Calculated properties

- aqueous wet-etch step cleaving the Ta-N bond of TaO(OH)<sub>2</sub>-NHTaO(OH)<sub>2</sub> with HO<sub>2</sub>⁻ as an intact O-O-bonded species, TaO(OH)<sub>2</sub>-NHTaO(OH)<sub>2</sub> representing the oxidised surface of Ta nitride, 3 additional explicit H₂O, etchant at 1 mol L⁻¹, path starting with binding of the new group at the metal center: ωB97M-V/SMD//B3LYP-D4 (remark: this method missed its lab check; includes the metal's uptake of water; the metal may hold too few waters; forms with a further bridge, which can be much lower, were left out) Gibbs energy of the first transition state relative to the separated reactants (Ta-O forms, 25 °C) -145.8 kJ/mol, Gibbs energy of the first intermediate relative to the separated reactants (with the bond whole and a new group other than water on the metal, 25 °C) -170.1 kJ/mol, Gibbs energy of the second transition state relative to the separated reactants (H transfer, 25 °C) -158.3 kJ/mol, Gibbs energy of the second intermediate relative to the separated reactants (with the bond whole and a new group other than water on the metal, 25 °C) -192.6 kJ/mol, Gibbs energy of the third intermediate relative to the separated reactants (with the bond whole and a new group other than water on the metal, 25 °C) -209.9 kJ/mol
- silicon segregated at the Rh(111)∥Ti(0001) coincidence interface, Rh site, d = 1.1 Å from interface, 1.00 nm²/solute atom, surface cells 16:13, twist θ = 13.9°, ε(Ti) = 1.6% and 1.6%: DFT (r2SCAN) (remark: not checked against measurements; an idealized interface, with no sites tried inside the Ti; a lower structure may exist) segregation energy from a substitutional site in bulk Rh (negative if bound) 0.08 eV
- titanium (Ti) (P6<sub>3</sub>/mmc, No. 194), suspended (0001)-oriented film, 5.1 nm in thickness,, 22 atomic layers thick, [1-100] transport direction, T = 300 K: PBEsol on rescaled r2SCAN geometries (remark: not checked against measurements; functionals differ widely on its moments) ballistic conductance per width (Fermi level shifted by -0.2 eV) 39.5 G₀/nm, ballistic conductance per width (Fermi level shifted by -0.1 eV) 40.8 G₀/nm, ballistic conductance per width (Fermi level shifted by +0.1 eV) 52.2 G₀/nm, ballistic conductance per width (Fermi level shifted by +0.2 eV) 67.9 G₀/nm
- amorphous InGaZnO<sub>4</sub> surface with 6.9 OH groups per nm², band of the bend of CH bonded to two C and O (mixed with the umbrella of CH3 bonded to C; 2 modes per cell) at the reacting site before the step O-AlMe(OiPr)* + H2O → O-Al(OH)(OiPr)* + CH4 (earlier: AlMe2(OiPr) monomer binds at O-H and loses Me as CH4), simulation cell of 1.2 nm²: r2SCAN+rVV10 (remark: not checked against measurements; one small patch, and a learned potential made the glass) infrared intensity (per cell, field normal to the surface) 0.0 km/mol
- antipolar Pbca phase of HfO<sub>2</sub> with Sr substituted on 6.25% of the cation sites and 3.12% of the O sites vacant for charge compensation, in-plane cell vectors of the polar phase's (001) plane scaled by -2% biaxial strain, own orientation of lowest energy, one special quasi-random Hf<sub>30</sub>Sr<sub>2</sub>O<sub>62</sub> cell: r2SCAN+rVV10 volume per cation site 33.26 Å³, mean in-plane stress (positive if tensile) -2.6 GPa
- hydroxylated α-Al<sub>2</sub>O<sub>3</sub>(1-102) surface with 4.1 terminal and 4.1 bridging OH groups per nm², surface Al atom (bonded to 5 O, and to C of the adsorbate; 1.6 Å below the adsorbate-free surface's top heavy atom) beside reacted AlMe3 (split into C2H6Al (on Al and O) and CH3 (on Al)), at a coverage of 0.82/nm²: PBEsol ΔSCF on r2SCAN+rVV10 geometries (remark: its lab check passed, but had no case like this; its calibration, in a metal, may not carry over; other products may be lower) core-level Al 2p3/2 binding energy (from the vacuum level of the adsorbate-free surface, calibrated to one measured line) 78.98 eV
- a-In–Ga–Zn–O with cation ratio In:Ga:Zn = 3:1:1, Zn atom (bonded to 4 O; 3.15 Å from the defect) at an O vacancy (charge +2; the missing O was bonded to 2 In, 1 Ga and 1 Zn; nearest metals Zn at 2.3 Å, In at 2.5 Å, In at 2.7 Å, Ga at 2.9 Å and In at 3.1 Å): DFT (r2SCAN) (remark: such values missed their lab check; a learned potential made the glass) quadrupole coupling C_Q of ⁶⁷Zn 16.3 MHz, field-gradient asymmetry η 0.78
- perovskite BaZrO3 with 1 Ba for Zr and 1 O vacancy in 8 formula units, lowest arrangement found, stress-free, space group P1, pseudocubic axes a ≤ b ≤ c, single domain at 0 K and fixed strain: DFT (LDA) (remark: the same calculation in r2SCAN+rVV10 missed its lab check; the cell is polar, so this may be a frozen ferroelectric's response) lowest principal static permittivity 30.9, middle principal static permittivity 37.5, highest principal static permittivity 44.1